crystal	case	theory	result
the gas-phase addition MoO2(acac)2 + SiH4 → Mo(SiH3O)(acac)2(OH)	acac: acetylacetonate	ωB97M-V//ωB97X-D3(BJ) (ωB97X-V for some structures)	ratio of the Eckart tunneling-corrected to the uncorrected rate constant at 100 °C (highest TS, singlet pathway) 4.4; ratio of the Eckart tunneling-corrected to the uncorrected rate constant at 200 °C (highest TS, singlet pathway) 2.3; ratio of the Eckart tunneling-corrected to the uncorrected rate constant at 300 °C (highest TS, singlet pathway) 1.7; ratio of the Eckart tunneling-corrected to the uncorrected rate constant at 400 °C (highest TS, singlet pathway) 1.5
the gas-phase protolysis RuF5 + HCOOH → Ru(HCOO)F4 + HF	-	ωB97M-V//ωB97X-D3(BJ)	transmission coefficient κ (Eckart tunneling, highest TS, 100 °C) 1; transmission coefficient κ (Eckart tunneling, highest TS, 200 °C) 1; transmission coefficient κ (Eckart tunneling, highest TS, 300 °C) 1; transmission coefficient κ (Eckart tunneling, highest TS, 400 °C) 1